{"formula": "alpha-quartz SiO2", "sg": "P3221", "case": "P on Si's site next to a vacancy of O, in its lowest form at each charge", "xc": "DD-r²SCAN", "remark": "depends on the cell's size; not checked against measurements", "trace of the relaxation volume tensor for q = -1, EF at the VBM [Å3]": -3.9, "V_rel (q = -1, EF = CBM) [Å3]": -24.6, "biaxial strain coefficient of the formation energy ((001) plane, tensile strain positive) in charge state -1, Fermi energy at the valence-band maximum [meV/%]": -68, "minimum ∂E_form/∂ε over orientations, uniaxial tension along [100] with lateral relaxation, charge state -1, Fermi level at Ev [meV/%]": -68, "max. dE_f/dε over orientations (uniaxial stress ∥ [100], tensile ε > 0, q = -1, EF = E_VBM) [meV/%]": 10}
{"formula": "MgO", "sg": "Fm-3m, No. 225", "case": "under uniaxial tension along [110], all other stress components relaxed", "xc": "r2SCAN", "true tensile stress at 1% strain [GPa]": 3.26, "true tensile stress at 2.5% strain [GPa]": 7.76, "true tensile stress at 5% strain [GPa]": 14.3, "true tensile stress at 7.5% strain [GPa]": 19.7, "true tensile stress at 10% strain [GPa]": 24.1, "true tensile stress at 12.5% strain [GPa]": 27.6}